Simulation summary

an optimally tuned hybrid (PBE-based, with a spin-orbit correction) gives Li2ZnB2O5 (#4) a theoretical difference between the minimum direct gap and the fundamental gap with the optimally tuned hybrid functional of 0.05 eV.
r2SCAN gives Li3Y2Ni2Sb3 (#156) a V/N of 19.9 Å³/atom.
r2SCAN gives CuAu-ordered InAlAs2 a volumetric mass density of 4.75 g/cm^3, an energy relative to competing phases of 14 meV atom⁻¹ and a cohesive energy (E_coh) of 3.43 eV/atom.
PBE predicts that Li3IrO4 (P2/c) has a formation energy from the elements of -1.48 eV/atom.